Calculated properties

formula & symmetry & system & theory & remark & result \\
\hline
TiCrAl6 & P4/mmm & - & PBEsol+DMFT & - & highest long-lived on-site d-electron moment in the paramagnetic (PM) phase 1.613 Bohr magnetons; largest instantaneous d-shell magnetic moment 2.460 Bohr magnetons; quasiparticle mass renormalisation 3.566 \\
Ti2WCr3 & #123 & - & DFT (PBEsol) & - & magnetization M 0.15 μ_B/atom \\
In3Ga5P5As3 & #25 & - & MVS & doubtful & 193 nm refractive index 1.797 \\
L12 TaRh3 & Pm-3m & - & MS2 & - & ΔH_f -0.64 eV/atom \\
TlNiAlF6 & #149 & +2.4% isotropic strain within the (0001) plane & HSE06 hybrid DFT & - & average electron effective mass 4.49 m0 \\
Ca4Ir2Ni2AlGa & #5 & - & HSE06 hybrid DFT & - & average DOS within approximately ±0.2 eV of the Fermi level 0.412 states/eV per atom \\
MnNiP & #129 & - & BEEF-vdW & - & magnetization M 0.68 μ_B/atom \\
FeCo4Pt & #216 & - & DFT-LDA & doubtful: it includes the strain energy of another functional's geometry & ΔH_f 0.09 eV/atom \\